DFT results

According to rev-vdW-DF2//r2SCAN+rVV10, the ligand transfer F* + Si(CH3)3(NMe2) → NMe2* + SiF(CH3)3, which hands NMe2 to a top Zn atom (originally bonded to 4 F and 1 O) on fluorinated w-ZnO(10-10) (11.9 F/nm²) (1.34 nm² cell) (remark: r2SCAN+rVV10 missed its lab check on barriers; a higher saddle may lie on the way; a spin crossing wasn't calculated; its electronic state is in doubt; the barrier may be largely the molecule's release from another site; the path was followed in a higher electronic state; the surface is metastable, as it has a lower form) has a reverse activation energy from the adsorbed products of 0.66 eV. According to HSE06 on r2SCAN+rVV10 geometries, Pca2₁ HfO<sub>2</sub> with 3.12% Ba on cation sites, compensated by vacancies on 1.56% of O sites ((001) film at -2% biaxial strain, one quasi-random Hf31BaO63 cell, uniform polarization reversal with the polar and spacer layers swapping roles) has a computed band gap E<sub>g</sub> (at the transition state) of 5.74 eV. According to r2SCAN-D4//ωB97X-D3(BJ), gaseous ZnMe(OH) (name: hydroxo(methyl)zinc) (remark: not checked against measurements; more diffuse functions might bind the anion more; the ion is at best metastable) has an adiabatic electron affinity of -0.10 eV and an anion vertical detachment energy of 0.20 eV. According to rev-vdW-DF2, one Sr atom on defect-free freestanding single-layer 1H-NbS<sub>2</sub> (where it lands) (remark: the same calculation in r2SCAN+rVV10 missed its lab check) has a normal distance to the central plane of the 2D layer of 3.40 Å. At the rev-vdW-DF2//r2SCAN+rVV10 level, Pt(MeCp)Me3 adsorbed on hydroxylated monoclinic ZrO2(-111), with 4.5 bridging OH per nm² (coverage 0.75 per nm², intact) (remark: not checked against measurements) shows a ΔE<sub>ads</sub> (negative means binding) of -0.76 eV. At the r²SCAN level, an O atom (bonded to 1 Ga and 3 Zn; 3.98 Å from the defect) at interstitial H (charge -1; as a hydroxyl; nearest metals Ga at 2.4 Å, Zn at 2.6 Å, In at 2.7 Å, In at 2.7 Å and Zn at 3.0 Å) in amorphous In-Ga-Zn-O (In:Ga:Zn = 1:3:6) (remark: not checked against measurements; a learned potential made the glass; metals trap two of the electrons, and in HSE06 such forms are almost never as stable as charge +1; without the cell's charged background, about 0.2 eV higher per unit of positive charge; with the core hole its sign may differ) shows a ΔE<sub>B</sub>(O 1s, initial state) with respect to the pristine-film O average of 0.40 eV and an O 1s binding energy shift in the initial-state approximation, relative to the same atom without the defect of 0.04 eV. At the HSE level, a pair made of a missing O atom and a missing Mg atom (VO–VMg) in MgO (charge -1, spin 1/2, about C4v symmetry, nucleus: O with 6 Mg at 2.09 to 2.11 Å, 6.33 Å from the atom with the most spin, mean of 4 alike) shows a principal component of A(¹⁷O) with the smallest absolute value of -1.16 MHz, a ¹⁷O HFC principal value A<sub>ii</sub> (second largest in magnitude) of -1.19 MHz, an oxygen-17 hyperfine interaction tensor eigenvalue farthest from zero of -1.53 MHz and an A<sub>iso</sub>^core(¹⁷O) of 0.03 MHz. At the r2SCAN with semicore states level, an O atom (bonded to 2 In and 2 Zn at 1.97 to 2.22 Å) in amorphous In-Ga-Zn-O (In:Ga:Zn = 5:1:3) (defect-free, quenched sample 1) (remark: such values missed their lab check; a learned potential made the glass) shows a ¹⁷O quadrupole coupling C_Q (eQV_zz/h) of -2.32 MHz. According to GGA-PBEsol, tantalum impurity at the CSL Σ7 (21-30)[0001] symmetric tilt boundary in close-packed hexagonal ruthenium (one solute atom per 0.61 nm²) (remark: only its sign in r2SCAN was checked against measurements; the host has moments that may be an artifact) has a Rice-Wang ΔW<sub>sep</sub> per solute, most favorable free-surface site on either side of the fracture (< 0 embrittling) of 0.32 eV. At the r²SCAN level, an O atom (bonded to 1 In, 1 Ga and 1 Zn; 3.30 Å from the defect) at an O vacancy holding one H (charge -1; as H on metal; the missing O was bonded to 2 In and 1 Zn; nearest metals Zn at 1.7 Å, In at 1.7 Å, In at 2.3 Å, Zn at 3.2 Å and In at 3.3 Å) in InGaZnO<sub>4</sub> (amorphous, low density, 5.53 g/cm³) (remark: not checked against measurements; a learned potential made the glass; metals trap two of the electrons, and in HSE06 such forms are almost never as stable as charge +1; without the cell's charged background, about 0.2 eV higher per unit of positive charge; with the core hole its sign may differ) shows a ΔE<sub>B</sub>(O 1s, initial state) with respect to the pristine-film O average of -0.31 eV and an O 1s binding energy shift in the initial-state approximation, relative to the same atom without the defect of -0.13 eV. At the transition-state theory on optB88-vdW//r2SCAN+rVV10 level, the reaction O-H* + HfCp2Cl2 → O-Hf(C5H5)Cl2* + CpH (HfCp2Cl2 = dichlorobis(cyclopentadienyl)hafnium) at a full inhibitor layer of acetic acid (bound by AcOH + OH* → C2H3O2* + H2O; 3.4 per nm²) on non-crystalline SiO<sub>2</sub> with 4.1 surface OH groups per square nanometer (1.45 nm² cell, gas at 10 Pa) (remark: not checked against measurements; a spectator ligand has slipped on or left its metal; one patch of a glass that a learned potential made; the slab has a lower form; with estimated vibrations) shows a log k (base 10, k in s⁻¹) for the surface reaction from the adsorbed state at 250 °C of -21.0. According to r2SCAN+rVV10, the reaction Sn* + 4 F* + TMEDA(g) → Sn vacancy + SnF4(TMEDA)(g) (TMEDA = tetramethylethylenediamine) at a top Sn atom (originally bonded to 6 F) on SnF<sub>4</sub>(001) slab (1.65 nm² cell) (remark: not checked against measurements) has an overall reaction energy per atom removed of 1.85 eV.